First-principles data

adsorbed HCOOH on Mo(110) with preadsorbed Br at 5.3 atoms/nm², 1.12 nm² cell
functional: rev-vdW-DF2
remark: the layer rearranges into a higher form than its reference, and a lower one may exist
shortest O–Mo bond length between adsorbate and surface: 2.10 Å
shortest C–Mo bond length between adsorbate and surface: 2.44 Å
longest intra-adsorbate O-C bond length: 1.47 Å
length of the C–H bond in the adsorbed state: 1.10 Å
length of the O–H bond in the adsorbed state: 0.99 Å